When Br5Cs2NbSe (No. 107) is calculated with r2SCAN+rVV10, the distance to the next valence band is 0.00 eV. When Si(NH3)2F4 (P21/c) is calculated with r2SCAN+rVV10, the distance to the next valence band is 0.01 eV. We ran r2SCAN+rVV10 on BrCs4H2I (No. 10) and found that its distance to the next valence band is 0.13 eV. We ran r2SCAN on AsCaFZn (No. 129) and found that its distance to the next valence band is 0.00 eV. We ran r2SCAN on F5KNa2Zn (No. 71) and found that its distance to the next valence band is 0.20 eV. We ran r2SCAN on AsCaP (No. 9) and found that its distance to the next valence band is 0.99 eV. When Au5Cs7O2 (No. 71) is calculated with r2SCAN, the distance to the next valence band is 0.13 eV. We ran r2SCAN on Hf2O7Ra3 (No. 139) and found that its distance to the next valence band is 0.00 eV.